Computed values

Task: estimate the transition-state theory on optB88-vdW//r²SCAN+rVV10 result for the reaction [C3H4F3S]* + Hf(NMe2)4 → NMe2* + [C3H4F3S]Hf(NMe2)3 (Hf(NMe2)4 = tetrakis(dimethylamido)hafnium) at a full inhibitor layer of CF3C2H4SH (bound by CF3C2H4SH → C3H4SF3* + ½ H2; 5.7 per nm²), less one molecule per cell, on clean Ru(0001) (1.57 nm² cell, gas at 10 Pa) (remark: not checked against measurements; a surface atom is drawn up, over an unknown barrier; from a constrained structure, not a true saddle; the reference layer relaxed to a lower form; with estimated vibrations).
Answer: log10 of the rate constant of the reaction from the adsorbed state in s⁻¹ (250 °C) -40.2

Q: What does r²SCAN+rVV10 give for the reaction Ru(tmm)(CO)3 → Ru(tmm)(CO)2* + CO (Ru(tmm)(CO)3 = tricarbonyl(trimethylenemethane)ruthenium) on Mo native oxide, modeled as a-MoO₃ with 4.1 OH/nm² (1.46 nm² cell) (remark: this method missed its lab check on barriers; an approximate top, which may be no true saddle; its electronic state is in doubt; one patch of a glass that a learned potential made)?
A: The activation barrier (from the adsorbed state) is 1.56 eV and the transition-state energy (relative to the separated reactants) is 0.79 eV.

Task: estimate the transition-state theory on HSE06-D3(BJ)//r²SCAN+rVV10 result for the reaction [C8H17O3P]H* + Hf(NMe2)4 → [C8H17O3P]Hf(NMe2)3* + HNMe2 (Hf(NMe2)4 = tetrakis(dimethylamido)hafnium) at a full inhibitor layer of octylphosphonic acid (bound by OctPO3H2 + NH2* → PC8H18O3* + NH3; 4.3 per nm²) on NH₂/NH-terminated amorphous Si₃N₄ (4.3 NH₂/nm², 4.3 NH/nm²) (1.16 nm² cell, gas at 10 Pa) (remark: not checked against measurements; from a constrained structure, not a true saddle; its edge-sharing tetrahedra may be unusually reactive; one patch of a glass that a learned potential made; the final products' energy is unknown; the slab has a lower form; with estimated vibrations).
Answer: log10 of the net rate per site in s⁻¹, ignoring competing reactions (150 °C) -52.1, log10 of the net rate per site in s⁻¹, ignoring competing reactions (250 °C) -43.4 and log10 of the net rate per site in s⁻¹, ignoring competing reactions (350 °C) -37.5

Q: What does transition-state theory on rev-vdW-DF2//r²SCAN+rVV10 give for the reaction Mo(MeCp)(CO)2(NO) → Mo(MeCp)(CO)(NO)* + CO (Mo(MeCp)(CO)2(NO) = dicarbonyl(methylcyclopentadienyl)(nitrosyl)molybdenum) at a full inhibitor layer of bis(dimethylamino)dimethylsilane (bound by SiMe2(NMe2)2 + H* → SiC4H12N* + C2H7N; 2.1 per nm²), less one molecule per cell, on a-SiO₂ with an OH site density of 4.1 sites/nm² (1.45 nm² cell, gas at 10 Pa) (remark: not checked against measurements; one patch of a glass that a learned potential made; the reference layer relaxed to a lower form; the slab has a lower form; with estimated vibrations)?
A: The log10 of the net rate per site in s⁻¹, ignoring competing reactions (150 °C) is -20.0, the log10 of the net rate per site in s⁻¹, ignoring competing reactions (250 °C) is -16.6 and the log10 of the net rate per site in s⁻¹, ignoring competing reactions (350 °C) is -14.2.

Q: What does transition-state theory on HSE06-D3(BJ)//r²SCAN+rVV10 give for the reaction O-H* + MoCl5 → O-MoCl4* + HCl (with that O pulled off the surface) on hydroxylated monoclinic HfO2(-111), with 2.3 terminal OH and 2.3 bridging OH per nm² (1.31 nm² cell, gas at 10 Pa) (remark: r2SCAN+rVV10 missed its lab check on sticking probabilities; a lower path may exist; includes a rearrangement of the surface; other bonds change too; with estimated vibrations)?
A: The log10 of the net rate per site in s⁻¹, ignoring competing reactions (150 °C) is -2.9, the log10 of the net rate per site in s⁻¹, ignoring competing reactions (250 °C) is 0.1, the log10 of the net rate per site in s⁻¹, ignoring competing reactions (350 °C) is 2.2 and the log10 of the net rate per site in s⁻¹, ignoring competing reactions (450 °C) is 3.5.

Task: estimate the transition-state theory on optB88-vdW//r²SCAN+rVV10 result for the reaction Hf(OiPr)4 → C12H27HfO4* + H* (by C-H scission; Hf(OiPr)4 = tetraisopropoxohafnium) at a full inhibitor layer of aniline (bound by aniline → C6H6N* + ½ H2; 5.4 per nm²), less one molecule per cell, on clean Cu(111) (1.48 nm² cell, gas at 10 Pa) (remark: not checked against measurements; with estimated vibrations).
Answer: log10 of the rate constant of the reaction from the adsorbed state in s⁻¹ (250 °C) -4.3, log10 of the reverse rate constant in s⁻¹ (250 °C) 8.8 and log10 of the reaction probability per collision (250 °C) -13.7

Task: estimate the transition-state theory on rev-vdW-DF2//r²SCAN+rVV10 result for the reaction Ru(tmm)(CO)3 → Ru(tmm)(CO)2* + CO* (Ru(tmm)(CO)3 = tricarbonyl(trimethylenemethane)ruthenium) at a full inhibitor layer of methanesulfonic acid (bound by MeSO3H → CH3SO3* + ½ H2; 5.6 per nm²) on bare TiN(100) (1.78 nm² cell, gas at 10 Pa) (remark: not checked against measurements; a surface atom is drawn up, over an unknown barrier; from a constrained structure, not a true saddle; its electronic state is in doubt; with estimated vibrations).
Answer: log10 of the rate constant of the reaction from the adsorbed state in s⁻¹ (250 °C) -47.7

Q: What does r²SCAN+rVV10 give for tricarbonyl(trimethylenemethane)ruthenium adsorbed on a full inhibitor layer of aniline (bound by aniline → C6H6N* + ½ H2; 3.5 per nm²), less one molecule per cell, on 0.50 ML O/W(110) in the (2×1) phase (3-fold hollow sites) (1.70 nm² cell) (remark: not checked against measurements)?
A: The molecular adsorption energy (negative if bound) is -0.98 eV.